DFT results

1. amorphous SiO2 with a methylated surface, used as a model of SiOCH, having 2.8 Si-CH3 and 1.4 OH per square nanometer, HfCl4 adsorbed on a full inhibitor layer of (dimethylamino)trimethylsilane (bound by SiMe3(NMe2) + H* → SiC3H9* + C2H7N; 0.7 per nm²), 1.45 nm² of surface per supercell: transition-state theory on optB88-vdW//r²SCAN+rVV10 (remark: not checked against measurements; one patch of a glass that a learned potential made; the slab may have a lower form; with estimated vibrations) base-10 logarithm of the rate constant for desorption of the intact molecule in s⁻¹ at 150 °C 10.4, base-10 logarithm of the rate constant for desorption of the intact molecule in s⁻¹ at 250 °C 11.6, base-10 logarithm of the rate constant for desorption of the intact molecule in s⁻¹ at 350 °C 12.4